formula  space group  system  theory  remark  result
diamond cubic Si  Fd-3m  nearest-neighbor N_{i}–Sn_{Si} pair, net spin 1 μB at charge 0 and 0 μB at charge -1, in a metastable form at charge 0  r2SCAN  -  offset ΔQ of the potential energy curve minima for charge states 0 and -1 2.26 amu^½ Å; max. atomic displacement, 0/-1 0.30 angstrom
wurtzite AlN  P63mc  nearest-neighbor Vac_{N}–Si_{Al} pair, net spin 0 μB at charge -2 and 1 μB at charge -3  r2SCAN  one charge is never the lowest (negative U)  offset ΔQ of the potential energy curve minima for charge states -2 and -3 3.68 amu^½ Å; max. atomic displacement, -2/-3 0.68 angstrom
hexagonal La2O3  P-3m1  Si on La's site, net spin 0 μB at charge +1 and 1 μB at charge 0  HSE06  one charge is never the lowest (negative U); depends on the cell's size  offset ΔQ of the potential energy curve minima for charge states +1 and 0 3.24 amu^½ Å; max. atomic displacement, +1/0 0.17 angstrom
corundum (Al2O3)  -  Li_{Al}, net spin 2 μB at charge +2 and 1 μB at charge +1  HSE06  -  offset ΔQ of the potential energy curve minima for charge states +2 and +1 1.46 amu^½ Å; max. atomic displacement, +2/+1 0.15 angstrom
α-quartz SiO2  -  nearest-neighbor H_{i}–P_{Si} pair, net spin 1 μB at charge -1 and 0 μB at charge -2, in a metastable form at charge -2  r2SCAN  one charge is never the lowest (negative U); the pair isn't bound at some charges  offset ΔQ of the potential energy curve minima for charge states -1 and -2 5.87 amu^½ Å; max. atomic displacement, -1/-2 0.78 angstrom
alpha-GaN  -  nearest-neighbor Zn_{Ga}–Cd_{Ga} pair, net spin 2 μB at charge 0 and 1 μB at charge -1  DD-r2SCAN  -  offset ΔQ of the potential energy curve minima for charge states 0 and -1 1.50 amu^½ Å; max. atomic displacement, 0/-1 0.09 angstrom
3C-GaP  -  Vac_{Ga}, net spin 1 μB at charge -2 and 0 μB at charge -3  HISS  -  offset ΔQ of the potential energy curve minima for charge states -2 and -3 2.88 amu^½ Å; max. atomic displacement, -2/-3 0.27 angstrom
zinc-blende InP  F-43m  Pt_{In}, net spin 2 μB at charge +1 and 3 μB at charge 0  DD-r2SCAN  the spin is unsure  offset ΔQ of the potential energy curve minima for charge states +1 and 0 2.08 amu^½ Å; max. atomic displacement, +1/0 0.09 angstrom
rutile TiO2  -  W_{Ti}, net spin 1 μB at charge +1 and 2 μB at charge 0  HISS  depends on the cell's size  offset ΔQ of the potential energy curve minima for charge states +1 and 0 1.51 amu^½ Å; max. atomic displacement, +1/0 0.12 angstrom
V_In near the interface of Al2O3 with cation-terminated In0.5Ga0.5As(001)  -  0.3 Å into the In0.5Ga0.5As from interface 2, the lower cation-terminated (001) face of In0.5Ga0.5As against Al2O3, at a site bonded to 2 As + 3 O  HSE06  one site in one model; one charge is only metastable; includes a wider rearrangement of the stack; not converged with the cell's size; this method missed its lab check; includes rebonding  total mass-weighted displacement, -1/-3 16.8 amu^½ Å
baddeleyite-type HfO2  -  nearest-neighbor Nb_{Hf}–In_{Hf} pair, net spin 1 μB at charge -1 and 2 μB at charge -2, in a metastable form at charge -1  r2SCAN  the pair isn't bound at some charges  offset ΔQ of the potential energy curve minima for charge states -1 and -2 1.39 amu^½ Å; max. atomic displacement, -1/-2 0.10 angstrom
ordered Hf0.5Zr0.5O2  Pc  Rh_{Hf}, net spin 1 μB at charge -4 and 0 μB at charge -5, in a metastable form at charge -5  r2SCAN  it has rearranged away from the named sites; one charge is never the lowest (negative U)  offset ΔQ of the potential energy curve minima for charge states -4 and -5 3.51 amu^½ Å; max. atomic displacement, -4/-5 0.24 angstrom
rhombohedral LaAlO3  R-3c  Cu on Al's site, net spin 1 μB at charge +1 and 2 μB at charge 0  r2SCAN  -  offset ΔQ of the potential energy curve minima for charge states +1 and 0 1.34 amu^½ Å; max. atomic displacement, +1/0 0.07 angstrom
tetragonal SrTiO3  -  vanadium on the Ti site, net spin 0 μB at charge +1 and 1 μB at charge 0  HSE06  depends on the cell's size; may include a distortion of the host itself  offset ΔQ of the potential energy curve minima for charge states +1 and 0 2.31 amu^½ Å; max. atomic displacement, +1/0 0.16 angstrom
beta-Si3N4  P63/m  Al on Si's site next to C on Si's site, net spin 2 μB at charge +1 and 1 μB at charge 0  DD-r2SCAN  the same atoms are lower as another defect  offset ΔQ of the potential energy curve minima for charge states +1 and 0 1.59 amu^½ Å; max. atomic displacement, +1/0 0.31 angstrom
near-interface oxygen vacancy in a-La2O3/a-HfO2  -  2.2 Å into the amorphous HfO2 from interface 2, at a site bonded to 4 Hf  HSE06  one site in one model; the glass itself may hold the carrier; this method missed its lab check; includes rebonding  total mass-weighted displacement, 0/-2 15.8 amu^½ Å
beta-Ga2O3  C2/m  interstitial H next to interstitial O, net spin 1 μB at charge 0 and 0 μB at charge -1, in a metastable form at charge 0  HISS  one charge is never the lowest (negative U)  offset ΔQ of the potential energy curve minima for charge states 0 and -1 5.22 amu^½ Å; max. atomic displacement, 0/-1 0.56 angstrom
cubic Sc2O3  -  Vac_{Sc}, on the Sc site with 6 O neighbours at a mean 2.12 Å, net spin 1 μB at charge 0 and 0 μB at charge -1  DD-r2SCAN  one charge is never the lowest (negative U)  offset ΔQ of the potential energy curve minima for charge states 0 and -1 2.17 amu^½ Å; max. atomic displacement, 0/-1 0.12 angstrom
InGaZnO4  P2/m  nearest-neighbor O_{i}–Hf_{In} pair, with its cations ordered, on the In site with 6 O neighbours at a mean 2.19 Å, net spin 1 μB at charge +2 and 0 μB at charge +1  HISS  -  offset ΔQ of the potential energy curve minima for charge states +2 and +1 3.66 amu^½ Å; max. atomic displacement, +2/+1 0.19 angstrom
C  Fd-3m  N on C's site next to a vacancy of C, net spin 1 μB at charge 0 and 2 μB at charge -1  DD-r2SCAN  may be a broken-symmetry spin state  offset ΔQ of the potential energy curve minima for charge states 0 and -1 0.37 amu^½ Å; max. atomic displacement, 0/-1 0.06 angstrom
wurtzite ZnO  P63mc  S on O's site next to a vacancy of O, net spin 1 μB at charge +1 and 0 μB at charge 0  DD-r2SCAN  one charge is never the lowest (negative U)  offset ΔQ of the potential energy curve minima for charge states +1 and 0 5.33 amu^½ Å; max. atomic displacement, +1/0 0.34 angstrom
interstitial H near the interface of HfSiO4 on Si(001)  -  7.9 Å into the Si from interface 2, the lower (001) face of Si against HfSiO4, bonded to 2 Si at charge +1, bonded to 1 Si at charge -1  HSE06  one site in one model; this method missed its lab check; includes rebonding  total mass-weighted displacement, +1/-1 5.2 amu^½ Å
an O vacancy near the interface of ZrO2/SiO2 on Si(001)  -  1.7 Å into the amorphous SiO2 from interface 3, the second interface of SiO2 with ZrO2, at a site bonded to 2 Si  HSE06  one site in one model; one charge is only metastable; this method missed its lab check; includes rebonding  total mass-weighted displacement, +1/0 9.1 amu^½ Å
B3 AlAs  -  vanadium on the Al site, net spin 2 μB at charge 0 and 3 μB at charge -1  HISS  -  offset ΔQ of the potential energy curve minima for charge states 0 and -1 2.20 amu^½ Å; max. atomic displacement, 0/-1 0.18 angstrom